ωB97M-V/SMD//B3LYP-D4 gives Si-H bond cleavage in SiH(GeH3)(OH)-H (SiGe cluster model) by aqueous OH⁻ (explicit solvation by 3 further H2O, 1 mol dm⁻³ etchant, by an associative mechanism) (remark: this method missed its lab check) an electronic energy of the post-reaction complex with respect to the separated reactants of -133.0 kJ mol⁻¹.
r²SCAN+rVV10//rev-vdW-DF2 predicts that the reaction Rh(C2H4)2(acac)* → Rh(C2H4)2* + acac* on Rh(111) precovered with 10.2 O per nm² (1.57 nm² cell, acac: acetylacetonate) (remark: the same calculation in rev-vdW-DF2 missed its lab check on clean surfaces' barriers; the energy of spin polarization is rev-vdW-DF2's; the slab's lower magnetic state isn't used; it binds differently on the clean surface) has a TS energy shift, covered minus clean surface, gas-referenced of 2.63 eV.